1. Ta4MoWC2N4 (space group Cm): r2SCAN average bond length from W to its 6 closest atoms 2.147 Å, average bond length from Mo to its 6 closest atoms 2.159 Å
2. Zr3NbW2N6 (zirconium niobium tungsten nitride) (space group Cm, monoclinic): r2SCAN average bond length from W to its 6 closest atoms 2.285 Å
3. ordered Mo0.75W0.25Se0.5Te1.5 (space group Pmm2, orthorhombic): rev-vdW-DF2 average bond length from W to its 6 closest atoms 2.725 Å